According to r2SCAN ΔSCF on r2SCAN+rVV10 geometries, a C atom (in a molecule with no bond to the surface; bonded to 3 H and S) of intact adsorbed MeSO3H on α-cristobalite SiO2(101) with 4.9 single silanols per nm² (coverage 0.61 per nm²) (remark: its lab check passed, but had no case like this) has a C 1s BE (vs. E_vac of the adsorbate-free surface, one-point calibration to experiment) of 291.29 eV.
According to transition-state theory on r2SCAN+rVV10, the etch step (*Si)2(*SiH)GeF + HF(g) → (*Si)2GeF2 + *SiH2 (HF breaking the Ge-Si dimer bond) on Si0.5Ge0.5(100)-(2×1) surface, each dimer atom capped by one H (initial bond lengths at one Ge site: Ge–F 1.76 Å, Ge–Si 2.40, 2.41, 2.45 Å, cell area 1.22 nm²) (remark: this method missed its lab check on barriers; one random arrangement of the alloy) has a log10 of the reaction rate per free site (s⁻¹) from the gas at 1 Torr and 25 °C of -14.4, a log10 of the reaction rate per free site (s⁻¹) from the gas at 1 Torr and 250 °C of -6.9, a log10 of the reaction rate per free site (s⁻¹) from the gas at 1 Torr and 600 °C of -2.7, a log10 k (k in s⁻¹) at 25 °C, starting from the adsorbed state of -12.1, a log10 k (k in s⁻¹) at 250 °C, starting from the adsorbed state of -1.5 and a log10 k (k in s⁻¹) at 600 °C, starting from the adsorbed state of 4.2.